DFT results

We ran ωB97X-D3(BJ) on the gas-phase reaction between RhH(CO)4 and GeH2 yielding the insertion product Rh(GeH3)(CO)4 and found that its Rh-H distance (broken bond, in the product) is 3.34 Å, its Rh-H Mayer bond order (broken bond, in the product) is 0.00, its Rh-Ge distance (new bond in the product) is 2.47 Å, its Rh-Ge Mayer bond order (new bond in the product) is 0.74, its Ge-H distance (new bond in the product) is 1.54 Å and its Ge-H Mayer bond order (new bond in the product) is 0.94.